- intermetallic TiMoAl<sub>4</sub>, (001)-oriented film, about 12 Å thick ({001} on the underlying tetragonal axes), with Nb for the outermost Ti: DFT (PBEsol) average nearest-neighbor distance 2.660 Å, distance between the outermost atomic planes 10.41 Å, distance from a substituted site to the nearest host atom in the film 2.630 Å
- intermetallic Pt<sub>5</sub>Ni<sub>4</sub>(110) slab in I4/mmm, 5.7 Å film: DFT (r2SCAN) average nearest-neighbor distance 2.587 Å, distance between the top and bottom atomic planes of the slab 3.661 Å, separation of the closest pair of atoms 2.554 Å
- CsRbAuCl in R3m, (11-20) surface, 9.6 Å film: hybrid DFT (HSE06) average nearest-neighbor distance 3.327 Å, distance between the top and bottom atomic planes of the slab 7.654 Å, separation of the closest pair of atoms 3.217 Å
- intermetallic CoNiCu<sub>6</sub>(11-20) slab in P3m1, 6.2 Å film: DFT (r2SCAN) average nearest-neighbor distance 2.415 Å, distance between the top and bottom atomic planes of the slab 4.906 Å, separation of the closest pair of atoms 2.311 Å
- intermetallic Ca<sub>2</sub>Au<sub>2</sub>Zn, (100)-oriented film, about 11 Å thick (on the ordered crystal's own axes), with Ba for the outermost Ca: DFT (PBEsol) average nearest-neighbor distance 2.816 Å, distance between the outermost atomic planes 10.61 Å, distance from a substituted site to the nearest host atom in the film 3.193 Å
- ordered Hg<sub>0.8</sub>Zn<sub>0.2</sub>S(100) slab in I-4m2, 8.1 Å film: DFT (PBEsol) average nearest-neighbor distance 2.412 Å, distance between the top and bottom atomic planes of the slab 6.664 Å, separation of the closest pair of atoms 2.282 Å
- intermetallic TiMo<sub>3</sub>(110) slab in Fm-3m, 8.8 Å film: DFT (r2SCAN) average nearest-neighbor distance 2.644 Å, distance between the top and bottom atomic planes of the slab 6.697 Å, separation of the closest pair of atoms 2.579 Å
- Pt6Cu5Sb in Immm, (001) surface, 17.8 Å film: DFT (r2SCAN) average nearest-neighbor distance 2.616 Å, distance between the top and bottom atomic planes of the slab 16.11 Å, separation of the closest pair of atoms 2.569 Å
- CaPdBi in F-43m, (110) surface, 9.5 Å film: DFT (r2SCAN) average nearest-neighbor distance 2.803 Å, distance between the top and bottom atomic planes of the slab 7.181 Å, separation of the closest pair of atoms 2.780 Å
- Ti2WRh in P4/mmm, (110) surface, 4.4 Å film: DFT (r2SCAN) average nearest-neighbor distance 2.551 Å, distance between the top and bottom atomic planes of the slab 2.438 Å, separation of the closest pair of atoms 2.549 Å
- CdPb<sub>3</sub>S<sub>2</sub>Se<sub>2</sub>(10-10) slab in R-3m, 3.6 Å film: hybrid DFT (HSE06) average nearest-neighbor distance 2.650 Å, distance between the top and bottom atomic planes of the slab 3.923 Å, separation of the closest pair of atoms 2.377 Å
- Cd<sub>3</sub>SeTe<sub>4</sub>Zn<sub>2</sub>(010) slab in Imm2, 4.4 Å film: hybrid DFT (HSE06) average nearest-neighbor distance 2.621 Å, distance between the top and bottom atomic planes of the slab 2.988 Å, separation of the closest pair of atoms 2.511 Å